DFT results

r²SCAN predicts that MgRuSi in P4/nmm has an imaginary part of the dielectric constant due to interband transitions at 3 eV of 11 and an imaginary part of the dielectric constant due to interband transitions at 5 eV of 7.4.

r²SCAN gives Mg7Au2Ga in P3m1 an imaginary part of the dielectric constant due to interband transitions at 3 eV of 9.8 and an imaginary part of the dielectric constant due to interband transitions at 5 eV of 2.6.

r²SCAN predicts that Mn3GaC in Pm-3m has an imaginary part of the dielectric constant due to interband transitions at 3 eV of 13 and an imaginary part of the dielectric constant due to interband transitions at 5 eV of 9.8.

r²SCAN gives BaPt2Sn2 in P21/m an imaginary part of the dielectric constant due to interband transitions at 0.5 eV of 51, an imaginary part of the dielectric constant due to interband transitions at 0.75 eV of 50, an imaginary part of the dielectric constant due to interband transitions at 1 eV of 40, an imaginary part of the dielectric constant due to interband transitions at 1.25 eV of 32, an imaginary part of the dielectric constant due to interband transitions at 1.5 eV of 25 and an imaginary part of the dielectric constant due to interband transitions at 2 eV of 15.

r²SCAN predicts that Zr2Sn3 in C2/m has an imaginary part of the dielectric constant due to interband transitions at 0.5 eV of 55, an imaginary part of the dielectric constant due to interband transitions at 0.75 eV of 47, an imaginary part of the dielectric constant due to interband transitions at 1 eV of 37, an imaginary part of the dielectric constant due to interband transitions at 1.25 eV of 28, an imaginary part of the dielectric constant due to interband transitions at 1.5 eV of 30 and an imaginary part of the dielectric constant due to interband transitions at 2 eV of 29.

r²SCAN predicts that Ir2Pt in Immm has an imaginary part of the dielectric constant due to interband transitions at 3 eV of 16 and an imaginary part of the dielectric constant due to interband transitions at 5 eV of 5.1.

r²SCAN gives CrMn2Ir in P4/mmm an imaginary part of the dielectric constant due to interband transitions at 3 eV of 20 and an imaginary part of the dielectric constant due to interband transitions at 5 eV of 11.

r²SCAN gives SrCa2Zn2In2 in R-3m an imaginary part of the dielectric constant due to interband transitions at 0.5 eV of 22, an imaginary part of the dielectric constant due to interband transitions at 0.75 eV of 18, an imaginary part of the dielectric constant due to interband transitions at 1 eV of 9.9, an imaginary part of the dielectric constant due to interband transitions at 1.25 eV of 17, an imaginary part of the dielectric constant due to interband transitions at 1.5 eV of 32 and an imaginary part of the dielectric constant due to interband transitions at 2 eV of 25.

r²SCAN predicts that Li3Ag2Ge3 in Pn-3m has an imaginary part of the dielectric constant due to interband transitions at 3 eV of 6.2 and an imaginary part of the dielectric constant due to interband transitions at 5 eV of 6.6.

r²SCAN+rVV10 predicts that niobium tetratelluride in P4/mcc has an imaginary part of the dielectric constant due to interband transitions at 3 eV of 15 and an imaginary part of the dielectric constant due to interband transitions at 5 eV of 8.7.

r²SCAN predicts that AgIr5S8 in F-43m has an imaginary part of the dielectric constant due to interband transitions at 3 eV of 11 and an imaginary part of the dielectric constant due to interband transitions at 5 eV of 8.2.

r²SCAN gives VNi2Rh in Pmmn an imaginary part of the dielectric constant due to interband transitions at 0.5 eV of 77, an imaginary part of the dielectric constant due to interband transitions at 0.75 eV of 61, an imaginary part of the dielectric constant due to interband transitions at 1 eV of 54, an imaginary part of the dielectric constant due to interband transitions at 1.25 eV of 59, an imaginary part of the dielectric constant due to interband transitions at 1.5 eV of 63 and an imaginary part of the dielectric constant due to interband transitions at 2 eV of 54.

r²SCAN gives YPd5P in P4/mmm an imaginary part of the dielectric constant due to interband transitions at 0.5 eV of 18, an imaginary part of the dielectric constant due to interband transitions at 0.75 eV of 15, an imaginary part of the dielectric constant due to interband transitions at 1 eV of 17, an imaginary part of the dielectric constant due to interband transitions at 1.25 eV of 27, an imaginary part of the dielectric constant due to interband transitions at 1.5 eV of 35 and an imaginary part of the dielectric constant due to interband transitions at 2 eV of 29.

r²SCAN gives Ba2CaAsO6 in Fm-3m an imaginary part of the dielectric constant due to interband transitions at 0.5 eV of 4.6, an imaginary part of the dielectric constant due to interband transitions at 0.75 eV of 4.2, an imaginary part of the dielectric constant due to interband transitions at 1 eV of 2.2, an imaginary part of the dielectric constant due to interband transitions at 1.25 eV of 1.4, an imaginary part of the dielectric constant due to interband transitions at 1.5 eV of 0.36 and an imaginary part of the dielectric constant due to interband transitions at 2 eV of 0.11.

r²SCAN gives La2ScPt3Sn4 in P-4m2 an imaginary part of the dielectric constant due to interband transitions at 3 eV of 11 and an imaginary part of the dielectric constant due to interband transitions at 5 eV of 8.5.

r²SCAN+rVV10 gives CaLaNiSi in R3m an imaginary part of the dielectric constant due to interband transitions at 0.5 eV of 57, an imaginary part of the dielectric constant due to interband transitions at 0.75 eV of 58, an imaginary part of the dielectric constant due to interband transitions at 1 eV of 26, an imaginary part of the dielectric constant due to interband transitions at 1.25 eV of 29, an imaginary part of the dielectric constant due to interband transitions at 1.5 eV of 13 and an imaginary part of the dielectric constant due to interband transitions at 2 eV of 10.

r²SCAN gives SrRh2Zn3 in Cmcm an imaginary part of the dielectric constant due to interband transitions at 3 eV of 8.0 and an imaginary part of the dielectric constant due to interband transitions at 5 eV of 5.3.

r²SCAN gives Ca3AgSn12 in P4/mmm an imaginary part of the dielectric constant due to interband transitions at 0.5 eV of 239, an imaginary part of the dielectric constant due to interband transitions at 0.75 eV of 152, an imaginary part of the dielectric constant due to interband transitions at 1 eV of 80, an imaginary part of the dielectric constant due to interband transitions at 1.25 eV of 51, an imaginary part of the dielectric constant due to interband transitions at 1.5 eV of 36 and an imaginary part of the dielectric constant due to interband transitions at 2 eV of 17.

r²SCAN predicts that Sr3Ni3Cu in Cmcm has an imaginary part of the dielectric constant due to interband transitions at 0.5 eV of 40, an imaginary part of the dielectric constant due to interband transitions at 0.75 eV of 34, an imaginary part of the dielectric constant due to interband transitions at 1 eV of 27, an imaginary part of the dielectric constant due to interband transitions at 1.25 eV of 24, an imaginary part of the dielectric constant due to interband transitions at 1.5 eV of 18 and an imaginary part of the dielectric constant due to interband transitions at 2 eV of 15.

r²SCAN+rVV10 gives BaEuPBr in R3m an imaginary part of the dielectric constant due to interband transitions at 3 eV of 3.5 and an imaginary part of the dielectric constant due to interband transitions at 5 eV of 4.7.

r²SCAN gives Y3Ru2Zn3 in Cmcm an imaginary part of the dielectric constant due to interband transitions at 3 eV of 13 and an imaginary part of the dielectric constant due to interband transitions at 5 eV of 5.9.

r²SCAN gives Ni7Sn3 in C2/m an imaginary part of the dielectric constant due to interband transitions at 0.5 eV of 67, an imaginary part of the dielectric constant due to interband transitions at 0.75 eV of 53, an imaginary part of the dielectric constant due to interband transitions at 1 eV of 50, an imaginary part of the dielectric constant due to interband transitions at 1.25 eV of 37, an imaginary part of the dielectric constant due to interband transitions at 1.5 eV of 27 and an imaginary part of the dielectric constant due to interband transitions at 2 eV of 15.

r²SCAN gives Ta2NbAl2 in P4/mbm an imaginary part of the dielectric constant due to interband transitions at 0.5 eV of 48, an imaginary part of the dielectric constant due to interband transitions at 0.75 eV of 42, an imaginary part of the dielectric constant due to interband transitions at 1 eV of 31, an imaginary part of the dielectric constant due to interband transitions at 1.25 eV of 27, an imaginary part of the dielectric constant due to interband transitions at 1.5 eV of 23 and an imaginary part of the dielectric constant due to interband transitions at 2 eV of 17.

r²SCAN predicts that YCu6In6 in Immm has an imaginary part of the dielectric constant due to interband transitions at 0.5 eV of 67, an imaginary part of the dielectric constant due to interband transitions at 0.75 eV of 46, an imaginary part of the dielectric constant due to interband transitions at 1 eV of 38, an imaginary part of the dielectric constant due to interband transitions at 1.25 eV of 30, an imaginary part of the dielectric constant due to interband transitions at 1.5 eV of 27 and an imaginary part of the dielectric constant due to interband transitions at 2 eV of 29.